| formula | space group | functional | result |
|---|---|---|---|
| Al10Co2Ir7 | R-3m, no. 166 | r2SCAN | volume per atom 13.4 A^3/atom |
| AuPtZn2 | P4/mmm, no. 123 | PBE | net spin moment 0.00 μB per atom |